| formula | space group | system | method | remark | result |
|---|---|---|---|---|---|
| (110)-oriented monoclinic Fe4ZnGa surface | No. 12 | 14.0 Å thick film | PBEsol | - | magnetization M 1.54 μB/atom |
| (001)-oriented wolframite-type gallium orthotantalate surface | No. 13 | 12.4 Å thick film | r2SCAN | - | surface energy per unit area 1.60 J/m2 |
| tetragonal Pd5SnSe | No. 123 | Mn replacing Sn, 1 in every 4 substituted | PBEsol | - | DOS within ~0.4 eV of E_F 0.519 states/eV per atom; spin polarization near the Fermi level -1.37 %; net magnetic moment of the simulation cell (spin only) 4.751 μB; maximum spin magnetic moment on a single atom 4.180 μB |
| orthorhombic Y6Zn5Sn | No. 71 | Sc replacing Y (next to 1 Sn, 6 Y and 7 Zn), Sc doping level: 8.33% | r2SCAN | - | DOS within ~0.4 eV of E_F 0.654 states/eV per atom |
| monoclinic Nb5CrW4 | No. 8 | - | PBEsol | - | DOS within ~0.4 eV of E_F 0.699 states/eV per atom; energy of mixing ΔE_mix (reference states: Cr3W2 and Nb3W2, both in space group C2/m) 11.69 meV atom⁻¹ |
| triclinic Cd2HgZnS4 | No. 1 | - | r2SCAN+SOC | - | calculated largest gap near E_F 1.087 eV; calculated gap between the highest occupied and lowest unoccupied levels 1.087 eV |
| (001)-oriented orthorhombic Ta6Mo5Co surface | No. 71 | 6.7 Å thick film | optPBE-vdW | - | DOS within ~0.2 eV of E_F 1.092 states/eV per atom; spin polarization near the Fermi level -3.46 %; maximum spin magnetic moment on a single atom 1.024 μB |
| orthorhombic Pd3Ag | No. 65 | Cd replacing Pd (next to 4 Ag and 8 Pd), 1 in every 27 substituted | SCAN+rVV10 | doubtful: it includes the strain energy of another functional's geometry | substitutional energy -1.05 eV |